surface reaction CH3CCHC(CH)O(ads) + O(ads) → CH3CCHC(C)O(ads) + OH(ads) on Mo(321) by RPBE//rev-vdW-DF2 (remark: not checked against measurements) => energy change of the surface reaction, each species adsorbed on its own -0.15 eV
surface decomposition of CHOH* to COH* + H* on the Si termination of Mo3Si(110) by optB88-vdW//rev-vdW-DF2 (remark: not checked against measurements) => energy change of the surface reaction, each species adsorbed on its own 0.58 eV
CH3O* → CH3* + O* on Rh(211) by rev-vdW-DF2 (remark: not checked against measurements) => energy change of the surface reaction, each species adsorbed on its own -0.27 eV
elementary step *SiI3OC(CH3)(CHC(CH3)(O)) → *acac + *SiI3 over CoSi2(111) (Si-terminated), acac: acetylacetonate by r2SCAN+rVV10//rev-vdW-DF2 (remark: not checked against measurements; a lower, chelated state may have been missed) => energy change of the surface reaction, each species adsorbed on its own -0.64 eV
bare Ru(0001), reaction [C4H9S]* + HfCpCl3 → Cl* + [C4H9S]Hf(C5H5)Cl2 (HfCpCl3 = trichloro(cyclopentadienyl)hafnium) at a full inhibitor layer of butanethiol (bound by BuSH → C4H9S* + ½ H2; 5.7 per nm²), less one molecule per cell,, 1.57 nm² cell by rev-vdW-DF2//r2SCAN+rVV10 (remark: not checked against measurements) => overall reaction energy, separated reactants to separated products 0.77 eV
CHCHCHCHC* → CCHCHCHC* + H* on Co(0001) by r2SCAN+rVV10//rev-vdW-DF2 (remark: not checked against measurements) => energy change of the surface reaction, each species adsorbed on its own -0.30 eV
SiBrCl2_ads → SiBrCl_ads + Cl_ads on silicon-terminated tetragonal MoSi2(112) by r2SCAN+rVV10//rev-vdW-DF2 (remark: not checked against measurements) => energy change of the surface reaction, each species adsorbed on its own -0.37 eV
amorphous SiO2 surface bearing 4.1 OH groups per nm², reaction O-H* + Ru(C6H6)(chd) → O-Ru(C6H6)(chd·H)* (Ru(C6H6)(chd) = (benzene)(1,3-cyclohexadiene)ruthenium) at a full inhibitor layer of acetic acid (bound by AcOH + OH* → C2H3O2* + H2O; 3.4 per nm²), less one molecule per cell,, lateral cell area: 1.45 nm² by HSE06-D3(BJ)//r2SCAN+rVV10 (remark: not checked against measurements; a spectator ligand has slipped on or left its metal; one patch of a glass that a learned potential made; the slab has a lower form) => reaction energy with the products still adsorbed, referenced to the separated reactants 0.40 eV
surface decomposition of TaI5* to TaI4* + I* on the Si termination of TaSi2(10-12) by rev-vdW-DF2 (remark: this method puts whole depositions too far uphill; the surface itself rearranges) => energy change of the surface reaction, each species adsorbed on its own -1.31 eV
the reaction SiHOH* → OH* + SiH* on W(110) by rev-vdW-DF2 (remark: not checked against measurements) => energy change of the surface reaction, each species adsorbed on its own -0.23 eV
CNH2* → CNH* + H* on Cu(111) by r2SCAN+rVV10//rev-vdW-DF2 (remark: not checked against measurements) => energy change of the surface reaction, each species adsorbed on its own 0.02 eV
reaction cyclo[CH2CH2CH2CHCHCH]* → chd* + H* on Si-terminated Mo5Si3(110), chd: 1,3-cyclohexadiene by r2SCAN+rVV10//rev-vdW-DF2 (remark: not checked against measurements) => energy change of the surface reaction, each species adsorbed on its own -0.39 eV
the reaction Ti(N(CH3)2)3(Cp)* → Ti(N(CH3)2)3* + (Cp)* on Si-terminated TiSi(210) (axes b < c < a) by RPBE//rev-vdW-DF2 (remark: this method puts whole depositions too far uphill) => energy change of the surface reaction, each species adsorbed on its own -0.86 eV
amorphous HfO2 surface bearing 6.7 OH groups per nm², reaction PhCOOH → C7H5O2* + H* (by O-H scission; PhCOOH = benzoic acid), lateral cell area: 1.19 nm² by ωB97M-V//r2SCAN+rVV10 (remark: not checked against measurements; one patch of a glass that a learned potential made; other bonds change too) => reaction energy with the products still adsorbed, referenced to the separated reactants -1.62 eV
the reaction CHCOH* → CCOH* + H* on Ir(211) by RPBE//rev-vdW-DF2 (remark: not checked against measurements) => energy change of the surface reaction, each species adsorbed on its own -0.27 eV
elementary step AlCl3I* → AlCl2I* + Cl* at the Al/Sc-terminated (111) surface of Al3Sc by rev-vdW-DF2 (remark: this method puts whole depositions too far uphill) => energy change of the surface reaction, each species adsorbed on its own -0.77 eV
elementary step Al(N(CH3)2)2F* → Al(N(CH3)2)2* + F* over the Al-terminated (110) surface of γ-TiAl by r2SCAN+rVV10//rev-vdW-DF2 (remark: this method puts whole depositions too far uphill; the slab's lower magnetic state isn't used) => energy change of the surface reaction, each species adsorbed on its own 0.60 eV
decomposition of adsorbed Mo((CH3)3CN)(NH3) to adsorbed Mo(NH3) and (CH3)3CN on the (001) surface of β-Mo2N terminated by molybdenum and nitrogen by RPBE//rev-vdW-DF2 (remark: this method puts whole depositions too far uphill) => energy change of the surface reaction, each species adsorbed on its own 0.26 eV
GeS2 glass, reaction Ge-S + H2O → Ge-OH + H-S of one molecule with one Ge-S bond, attack on the Ge of one GeS3 unit, at a 2.14 Å bond selected for a low-lying TS and product, leaving S shared by 2 Ge at an angle of 100° by rev-vdW-DF2 on r2SCAN+rVV10 geometries (remark: the same calculation in r2SCAN+rVV10 missed its lab check on reaction energies; a learned potential made the glass; the attacked bond doesn't fully break) => E(product) − E(empty glass) − E(free molecule) -0.66 eV
Al–F bond cleavage (Al(N(CH3)2)2F* → Al(N(CH3)2)2* + F*) on the Al/Co termination of CoAl(110) by RPBE//rev-vdW-DF2 (remark: this method puts whole depositions too far uphill) => energy change of the surface reaction, each species adsorbed on its own 0.91 eV
Al(CH3)2ClF(ads) → Al(CH3)ClF(ads) + CH3(ads) on Al3Ti(110) with Al termination by rev-vdW-DF2 (remark: this method puts whole depositions too far uphill) => energy change of the surface reaction, each species adsorbed on its own -0.10 eV
RhSi(011) surface process H2O* + I* → HI* + OH* (terminating layer Si, MnP-type crystal, axis order b < a < c) by optB88-vdW//rev-vdW-DF2 (remark: not checked against measurements) => energy change of the surface reaction, each species adsorbed on its own 0.30 eV
AlN(0001) surface terminated by NH2 on three quarters of the top Al and by NH3 on the remaining quarter, reaction N-H* + MoF6 → N-MoF5* + HF, lateral cell area: 1.00 nm² by rev-vdW-DF2//r2SCAN+rVV10 (remark: not checked against measurements; other bonds change too; the polar slab has an unscreened field) => reaction energy with the products still adsorbed, referenced to the separated reactants -1.35 eV, overall reaction energy, separated reactants to separated products -0.79 eV, desorption energy of the gaseous by-product 0.56 eV
reaction Ru(dmbd)(CO)3* → Ru(dmbd)(CO)2* + CO* on Al-terminated RuAl(100), dmbd: 2,3-dimethylbutadiene by optB88-vdW//rev-vdW-DF2 (remark: this method puts whole depositions too far uphill) => energy change of the surface reaction, each species adsorbed on its own -1.02 eV